Calculated properties

DD-PBE0 on HSE06 geometries run on monoclinic ZrO2 in P2_1/c, nearest-neighbor Si_{Zr}–Al_{Zr} pair, charge 0, spin 1/2, about C1 symmetry, nucleus: Zr with 7 O at 2.07 to 2.22 Å, 2.22 Å from the atom with the most spin (remark: a lower, rearranged state exists; the isotropic part is numerically unsure by about 3 MHz; the isotropic part lacks core polarization) finished: isotropic ⁹¹Zr hyperfine coupling a = 10.4 MHz
DFT-HSE06 run on HfZrO4 in Pc, nearest-neighbor La_{Zr}–Al_{Hf} pair, polar orthorhombic phase, Hf and Zr in alternate (001) planes, charge -1, spin 1/2, about C1 symmetry, nucleus: Zr with 7 O at 2.06 to 2.28 Å, 2.14 Å from the atom with the most spin (remark: this charge is never the stable one; the isotropic part is numerically unsure by about 3 MHz; the isotropic part lacks core polarization) finished: isotropic ⁹¹Zr hyperfine coupling a = 14.4 MHz